DFT results

According to HSE06 on r²SCAN geometries, the Zn vacancy at the threading screw (c-type) dislocation in zinc oxide [P63mc] (b = [0001], line direction [0001], lowest-energy core found, one defect every 10.4 Å along the line) (remark: the same calculation in r2SCAN missed its lab check in Si) has a defect–dislocation interaction energy at E_F = E_g/2 above the VBM, attraction counted as positive, charge 0 at the core and -2 in bulk of 3.78 eV, a defect–dislocation binding energy for q = 0, positive for attraction of 4.74 eV, a defect–dislocation binding energy for q = -1, positive for attraction of 3.16 eV and a defect–dislocation binding energy for q = -2, positive for attraction of 1.99 eV. At the HSE06 on r²SCAN geometries level, F on C's site at the Si core of the 90° Shockley partial in silicon carbide [F-43m] (Burgers vector 1/6⟨112⟩, line along ⟨110⟩, glide plane (111), core structure: glide set, with the double-period reconstruction, one defect per 12.3 Å of line) (remark: the same calculation in r2SCAN missed its lab check in Si) shows a binding energy to the dislocation (positive = attractive) at a Fermi level 0.64 eV above the VBM of 1.18 eV and a binding energy to the dislocation (positive = attractive) at a Fermi level 2.23 eV above the VBM of 2.35 eV. According to DFT (r2SCAN), Ga on In's site at the In core of the 90° Shockley partial in indium phosphide [F-43m] (Burgers vector 1/6⟨112⟩, line along ⟨110⟩, glide plane (111), core structure: glide set, with the double-period reconstruction, one defect per 16.7 Å of line) (remark: this method missed its lab check in Si) has a binding energy to the dislocation (positive = attractive) at a Fermi level 0.54 eV above the VBM of 0.21 eV and a binding energy to the dislocation (positive = attractive) at a Fermi level 1.03 eV above the VBM of 0.17 eV. At the DFT (r2SCAN) level, In on B's site at the B core of the 90° Shockley partial in boron arsenide [F-43m] (Burgers vector 1/6⟨112⟩, line along ⟨110⟩, glide plane (111), core structure: glide set, with the double-period reconstruction, one defect per 13.5 Å of line) (remark: this method missed its lab check in Si; the clean dislocation would itself be charged) shows a defect–dislocation binding energy for q = 0, positive for attraction of 1.48 eV.